Computed values

barium gold telluride (BaAu₂Te₂) (Pnma) by HSE06 hybrid DFT => computed least direct gap 0.84 eV, computed band gap with spin-orbit coupling 0.67 eV, computed least direct gap with spin-orbit coupling 0.67 eV
Ba3SbO (Cmcm) by r²SCAN+rVV10 => electrons per atom (filled shells, Ba 5p) 5.9, band centre from the Fermi level (filled shells, Ba 5p) -14.14 eV, electrons per atom (filled shells, Sb 5s) 1.8, band centre from the Fermi level (filled shells, Sb 5s) -8.67 eV, electrons per atom (filled shells, Sb 5p) 4.8, band centre from the Fermi level (filled shells, Sb 5p) -1.86 eV